First-principles data

According to BEEF-vdW, F on the N site (FN) (next to 3 Hf, 2 Ti and 1 Zr) in hafnium zirconium titanium nitride Hf₅ZrTi₂N₄ (P1) (1/12 substitution) has a density of states within about 0.4 eV of the Fermi level of 0.494 states/eV per atom.